Simulation summary

HSE06 hybrid DFT run on an interstitial O2 molecule in amorphous Ga-Zn oxide (Ga:Zn = 5:1), Fermi level at the conduction band minimum, against O2 gas (remark: a learned potential made the glass; not checked against measurements, and a related check on crystals missed; without dispersion) finished: standard deviation over sites beside voids of the formation energy (charge 0) = 0.25 eV, standard deviation over sites beside voids of the formation energy (charge -1) = 0.38 eV, standard deviation over sites beside voids of the formation energy (charge -2) = 0.32 eV
ωB97X-D3(BJ) run on gaseous Hf(OSi(OCH3)(OSiH3)2)(MeCp)2(CH3) finished: dipole moment = 1.79 D